Computed values

Compound & Symmetry & Case & Functional & Remark & Result \\
\hline
Si(110), with one H on each top Si atom & - & etch step (*Si)(*SiH)2Si(OH) + H2O(g) → (*SiH)2Si(OH)2 + *SiH (H2O breaking the Si-Si back bond), 1.25 nm² cell & r²SCAN+rVV10 & - & change Δp in the outward component of the cell's electric dipole moment from the starting surface to the activated complex 0.38 e Å; partial atomic charge (Hirshfeld) of the reacting O in the transition structure -0.12 e; partial atomic charge (Hirshfeld) of the reacting H in the transition structure 0.12 e; change in outward dipole moment per cell from the initial surface to the adsorbed products 0.11 e Å \\
B-substituted wurtzite AlN (16.7% of all cation sites) with substitution limited to every second c-plane cation layer & - & no applied stress, Al$_{40}$B$_{8}$N$_{48}$ supercell, polarization reversed uniformly by way of the layered hexagonal phase & DFT-r2SCAN & - & ferroelectric polarization P$_{s}$ along c, half of the total reversal 2P_s 144.3 μC/cm2 \\
the Σ7 (321)[-111] symmetric tilt grain boundary in bcc W & - & pulled along its normal at 0 K with the lateral lattice held, 60-site bicrystal 5.5 Å across at its narrowest with boundaries 13 Å apart, 450 eV cutoff & DFT-r2SCAN & - & mean lateral stress (at the highest normal stress, tension positive) 18.9 GPa; shear stress on the boundary plane (at the highest normal stress) 0.0 GPa \\
α-SiO$_{2}$(0001) (quartz) bearing 9.7 geminal Si-OH groups per nm² & - & ordered monolayer of the silanetriol C8H20O3Si (O-H* + R-Si(OH)3 → O-Si(OH)2R* + H2O, R = octyl), 4.87 molecules/nm², 1 per cell & optB88-vdW on rev-vdW-DF2 geometries & not checked against measurements; the silanes aren't cross-linked & energy of reaction per attached molecule starting from the unfunctionalised substrate and the gas (negative if downhill) -1.35 eV \\
Si2CN4 & Aea2 & interstitial B & r²SCAN with HSE06 band edges & a lower state may be missing; such peaks were too low in GaN & photoluminescence peak energy for radiative recombination of a conduction-band electron with the defect in charge state +1 1.53 eV \\
atomic O adsorbed on θ-TaN(0001), with a full layer of NH in the places of the next N & - & surface concentration 1.12E14 cm-2 & rev-vdW-DF2 & not checked against measurements; an idealized termination; a bond of the surface opens & adsorption energy (negative if bound) -5.20 eV; adsorption energy E$_{ads}$, with ½ E(O$_{2}$) as the adsorbate reference -2.12 eV \\
molecular H$_{2}$ interstitial defect in amorphous InGaO (In/Ga = 3/1) & - & mean over sites beside voids & DD-PBE0 & a learned potential made the glass; not checked against measurements & lowest activation energy E$_{a}$ for single-step conversion of H$_{2}$ to an M–H/OH pair at net charge 0 0.62 eV; lowest single-jump migration energy E$_{m}$ of H$_{2}$ (charge 0) 0.75 eV \\
InGaZnO4 & P2/m & interstitial F, Ga and Zn ordered in rows, charge -1, Cs symmetry, local vibrational mode: the highest of 3, mostly of atoms other than the defect's F & RPBE at r²SCAN's lattice & its lab check passed, but had no case like this & harmonic frequency ω 723 cm⁻¹ \\
the reaction MoCp(CO)2(NO)* → MoCp(CO)2* + NO* on Mo(110) precovered with 1.7 (Cp) per nm² & - & 1.75 nm² cell & r²SCAN+rVV10//rev-vdW-DF2 & the same calculation in rev-vdW-DF2 missed its lab check on clean surfaces' barriers; an adsorbed state may be short-lived; it may split as it lands; the barrier may be too high, as the path starts above the reactants' lowest state & forward barrier E$_{a}$,fwd, referenced to the adsorbed reactant 0.62 eV \\
gas-phase dissociative electron attachment e⁻ + SiH2F(NsBu2) → SiH2F⁻ + NsBu2 & - & - & PBE0-D3(BJ)//ωB97X-D3(BJ) & not checked against measurements & reaction threshold energy from thermochemistry at 0 K 2.58 eV \\
gas-phase reaction BMe2(StBu) → BMe2(SH) + Me2C=CH2 & - & - & CCSD(T)//PBE0-D3(BJ) & not checked against measurements & one-step activation enthalpy at 298 K 246.7 kJ mol⁻¹ \\
Mo(cyclo[CCHCHCHCHCH]) adsorbed on Si-terminated tetragonal MoSi2(112) precovered with 9.7 Si per nm² & - & slab area 1.24 × 10⁻¹⁴ cm² per cell & rev-vdW-DF2 & the surface itself rearranges; the layer rearranges into a lower form than its reference & shortest interfacial Mo–Si bond, adsorbate Mo to surface Si 2.49 Å; nearest-neighbour distance from adsorbate Mo to surface Mo 3.15 Å; shortest interfacial C–Si bond, adsorbate C to surface Si 1.91 Å; Mo–C bond distance in the adsorbate 2.43 Å; r$_{max}$(C–C), adsorbate-internal bonds 1.43 Å \\
Ag & Fm-3m & V on Ag's site at the top of the slip by 1/6[11-2] on (111) & DFT-r2SCAN & - & QTAIM charge of V in the site adjacent to the fault plane 0.94 e; nearest-neighbor distance of V on the site nearest the fault plane 2.824 Å; vanadium Bader net charge away from the fault (bulk-like site) 0.94 e; V nearest-neighbour distance far from the fault plane 2.893 Å; relaxation volume Ω$_{rel}$ in the bulk-like region distant from the fault -0.8 Å3 \\
an isolated pair of neutral Co and Rb atoms & - & lowest electronic state found, classical scattering by the repulsive part of the potential, Co striking Rb at rest, by laboratory energy & scalar-relativistic r²SCAN & not checked against measurements & S$_{n}$(E = 169 eV) 300 eV Å²; S$_{n}$(E = 507 eV) 575 eV Å²; S$_{n}$(E = 1690 eV) 1080 eV Å²; S$_{n}$(E = 5069 eV) 1660 eV Å² \\
the reaction NiCl2* + Al* → AlCl* + NiCl* on Al/Ni-terminated NiAl(110) & - & - & harmonic transition-state theory on rev-vdW-DF2 & this method missed its lab check on barriers; a lower minimum lies just before the saddle & base-10 logarithm of the per-site forward rate constant in s⁻¹ at 200 °C and unit coverages 11.6; base-10 logarithm of the per-site forward rate constant in s⁻¹ at 300 °C and unit coverages 11.8; base-10 logarithm of the per-site forward rate constant in s⁻¹ at 400 °C and unit coverages 11.9 \\
(0001) face of beta-Si$_{3}$N$_{4}$ carrying 6.0 NH$_{2}$ sites and 6.0 NH sites per nm² & - & band of the Si-N stretch of NH2 bonded to Si (mixed with the motion of the slab's own bonds; 3 modes per cell) at the reacting site after the step N-H* + MoF6 → N-MoF5* + HF, computational cell 1.5 nm² in area & rev-vdW-DF2 & such values missed their lab check in r2SCAN+rVV10; the product may have lower forms & intensity-weighted mean harmonic frequency 833 cm⁻¹ \\
N_O defect in a-In-Ga-Zn-O with a cation ratio of In:Ga:Zn = 5:1:3 & - & averaged over sites, Fermi level at E$_{C}$, chemical potentials from ½N$_{2}$ and ½O$_{2}$ & HSE06 (relaxed in HSE06) & a learned potential made the glass; not checked against measurements, and a related check on crystals missed & defect formation energy, q = +1 5.28 eV; defect formation energy, q = 0 4.71 eV; defect formation energy, q = -1 4.14 eV \\
H_i in a supercell of m-ZrO$_{2}$(010) between TiN(001) electrode slabs & - & 1.9 Å from the outermost atomic plane of the electrode at interface 1, 9.2×10¹³ cm⁻² & DFT-PBEsol & one site in one model; the defect moves or rebonds away from this site & number of electrons donated to the metal gate by the defect, Bader partitioning -0.30; charge state of the H atom by Bader charge partitioning -0.62 e \\
H + Lu system (two neutral atoms in free space) & - & lowest state found, E$_{int}$/V$_{nn}$, with V$_{nn}$ the nuclear repulsion energy & scalar-relativistic r²SCAN & not checked against measurements & V(r)/[Z₁Z₂e²/(4πε₀r)] at a separation of 0.3 Å 0.142; V(r)/[Z₁Z₂e²/(4πε₀r)] at a separation of 0.35 Å 0.113; V(r)/[Z₁Z₂e²/(4πε₀r)] at a separation of 0.4 Å 0.0913; V(r)/[Z₁Z₂e²/(4πε₀r)] at a separation of 0.45 Å 0.0744; V(r)/[Z₁Z₂e²/(4πε₀r)] at a separation of 0.5 Å 0.0609; V(r)/[Z₁Z₂e²/(4πε₀r)] at a separation of 0.6 Å 0.0410 \\
Cl ligand transfer (C5H5)TiCl3(a) + AlI$_{2}$(a) → (C5H5)TiCl2(a) + AlClI$_{2}$(a) on the (110) face of Al$_{3}$Ti terminated by aluminum & - & - & rev-vdW-DF2 & this method puts whole depositions too far uphill & reaction energy relative to isolated adsorbed species, without coadsorbate interactions -0.98 eV \\
AlMe3 adsorbed on bare Pd(111) & - & molecular adsorption, coverage 0.95 nm⁻² & rev-vdW-DF2 & the same calculation in r2SCAN+rVV10 missed its lab check; partly dissociated, with a bond stretched by over 18%; counts from the monomer, though the vapour can be largely dimers & adsorption energy (negative if bound) -2.02 eV \\
amorphous indium gallium zinc oxide with an atomic ratio of In:Ga:Zn = 4:2:3 & - & Ga atom (bonded to 4 O; 3.58 Å from the defect) at interstitial H (charge -1; as a hydroxyl; nearest metals Zn at 2.3 Å, Zn at 2.3 Å, Zn at 2.5 Å, In at 2.7 Å and In at 3.1 Å) & DFT-r2SCAN & such values missed their lab check; a learned potential made the glass; it may ionize in a larger cell; metals trap two of the electrons, and in HSE06 such forms are almost never as stable as charge +1; the sign means little, as η is near 1 & ⁷¹Ga QCC (C_Q) 15.4 MHz; quadrupolar asymmetry 0.93 \\
amorphous WO3 with 4.1 OH per nm² (a model of tungsten's native oxide) & - & reaction Hf(MeCp)2Me2 → Hf(MeCp)2Me* + Me* (Hf(MeCp)2Me2 = dimethylbis(methylcyclopentadienyl)hafnium), 1.46 nm² cell & rev-vdW-DF2//r²SCAN+rVV10 & not checked against measurements; one patch of a glass that a learned potential made & energy of the adsorbed products relative to the separated reactants -1.18 eV \\
monoclinic GaAl$_{7}$N$_{8}$ & Cm & Y dopant on an Al site (Y$_\text{Al}$), ordered alloy, Wyckoff position 2a, coordinated by 4 N at an average distance of 1.90 Å & DFT-r2SCAN & - & Bader charge on Y for defect charge state q = 0 1.97 e \\
cubic InP & F$\bar{4}$3m & under equibiaxial tensile strain in the (111) plane, relaxed along the normal & RPBE & - & mean in-plane true stress σ$_{∥}$ (biaxial ε = 0.8%) 0.93 GPa; mean in-plane true stress σ$_{∥}$ (biaxial ε = 2%) 2.23 GPa; mean in-plane true stress σ$_{∥}$ (biaxial ε = 4%) 4.11 GPa; mean in-plane true stress σ$_{∥}$ (biaxial ε = 6%) 5.64 GPa; mean in-plane true stress σ$_{∥}$ (biaxial ε = 8%) 6.84 GPa; mean in-plane true stress σ$_{∥}$ (biaxial ε = 10%) 7.75 GPa \\
bare Ru(0001) & - & reaction C4H10O3P* + H2O → BuPO3H2 + OH* at a full inhibitor layer of butylphosphonic acid (bound by BuPO3H2 → PC4H10O3* + ½ H2; 5.7 per nm²), 1.57 nm² cell & rev-vdW-DF2//r²SCAN+rVV10 & r2SCAN+rVV10 missed its lab check on layers' densities and losses; other bonds change too & energy of the adsorbed products relative to the separated reactants 0.89 eV; energy of the separated products relative to the separated reactants 1.11 eV; reaction energy for desorption of the gaseous product 0.22 eV \\
the aqueous cleavage of the Si-N bond of Si(OH)3-NH2 (a cluster model of silicon nitride) by F⁻ & - & 1 further explicit water, etchant at 1 mol/L, associative path & DLPNO-CCSD(T)/CBS//B3LYP-D4 plus ωB97M-V/SMD solvation & this method missed its lab check; in ωB97M-V/SMD it lies below a neighboring minimum, so is no barrier from that side; with so few waters the separated reactants lie too high, so the etchant seems too reactive & G$_{rel}$ of the 3rd TS (H transfer, T = 25 °C, zero at separated reactants) 2.1 kJ mol⁻¹ \\
CH3CH2CH2CH3 adsorbed on Al/Rh-terminated RhAl(110) & - & - & r²SCAN+rVV10//rev-vdW-DF2 & the same calculation in rev-vdW-DF2 missed its lab check on binding energies & adsorption Gibbs free energy ΔG$_{ads}$(T, p) at T = 200 °C and p = 10 Pa, harmonic approximation 0.52 eV; adsorption Gibbs free energy ΔG$_{ads}$(T, p) at T = 300 °C and p = 10 Pa, harmonic approximation 0.75 eV; adsorption Gibbs free energy ΔG$_{ads}$(T, p) at T = 400 °C and p = 10 Pa, harmonic approximation 0.98 eV \\
[Co(HO$_{2}$)(H$_{2}$O$_{2}$)(O$_{2}$)(H$_{2}$O)$_{3}$] (solvent: water) & - & octahedral, quintet, ligand bound by 2 O and 1 OH, protonated at O ×2 and coordinated O; ligand, in any protonation state: peroxide & ωB97M-V/SMD//B3LYP-D4 with 12 explicit outer waters & a ligand is largely a radical, so the oxidation state is only formal & sum of IAO charges on the outer-shell water molecules 0.12 e \\
Al3Zr & I4/mmm & Zr on Al's site paired with interstitial Al, lowest such form found, D023 structure & PBEsol + dilute-defect thermodynamics & not checked against measurements & effective formation energy at 300 °C in the stoichiometric crystal 3.75 eV; E$_{f}$^eff (300 °C, 0.2 at.% excess Al) 5.17 eV; E$_{f}$^eff (300 °C, 0.2 at.% excess Zr) 2.56 eV \\
hydrogen interstitial defect in amorphous In-Ga-Zn oxide of metal composition In:Ga:Zn = 1:2:1 & - & 171-atom supercell, sample 6, E$_{F}$ at the CBM, referenced to ½H$_{2}$ & DD-PBE0 & a learned potential made the glass; not checked against measurements; includes a lasting rearrangement of the glass & formation energy of the charge -1 defect at its most stable site as an OH group with two electrons trapped alongside -0.37 eV \\
monoclinic ZrO$_{2}$($\bar{1}$11) with a bridging hydroxyl coverage of 4.5 OH/nm² & - & reaction O-H* + O-Zr(NMe2)3* → (O)2Zr(NMe2)2* + HNMe2 (later ligand exchange; following O-H* + Zr(NMe2)4 → O-Zr(NMe2)3* + HNMe2; the grafted Zr is bonded to two O of the surface), slab model with a 1.33 nm² lateral cell & HSE06-D3(BJ)//r²SCAN+rVV10 & not checked against measurements & overall reaction energy to separated products, best site found 0.90 eV; pre-desorption reaction energy (to adsorbed products) 0.66 eV \\